{"formula": "silicon (111), monolayer hydrogen-terminated (one H per top Si atom), after 2.6 H per nm² are replaced by iodine", "case": "reaction H(surface) + 1/2 I2(g) → I(surface) + 1/2 H2(g), surface area of 1.15 nm² per cell", "xc": "r²SCAN+rVV10", "remark": "this method missed its lab check on metals", "mean energy change of the reaction on going from zero to this coverage [eV]": -1.05}
{"formula": "Cl-covered Al(110) at a coverage of 4.4 Cl atoms/nm², starting from the clean surface", "case": "reaction Cl(g) → Cl(surface), surface area of 0.90 nm² per cell", "xc": "rev-vdW-DF2//r²SCAN+rVV10", "remark": "r2SCAN+rVV10 missed its lab check", "mean energy change of the reaction on going from zero to this coverage [eV]": -3.72}
{"formula": "initially bare Si0.5Ge0.5(100), with buckled dimers (p(2×2)), after adsorbing 4.9 HCl per nm²", "case": "reaction HCl(g) → HCl(surface, split or whole), surface area of 1.23 nm² per cell", "xc": "r²SCAN+rVV10", "remark": "this method missed its lab check on metals; a rebuilt layer, which a real surface needn't reach; one random arrangement of the alloy", "mean energy change of the reaction on going from zero to this coverage [eV]": -2.04, "mean energy of reaction for raising the coverage from 3.3 per nm² to this value [eV]": -1.00}
{"formula": "clean AlN(10-10) surface after uptake of 6.5 Cl atoms/nm²", "case": "reaction Cl(g) → Cl(surface), surface area of 0.93 nm² per cell", "xc": "RPBE//r²SCAN+rVV10", "remark": "not checked against measurements; a rebuilt layer, which a real surface needn't reach", "mean energy change of the reaction on going from zero to this coverage [eV]": -3.18}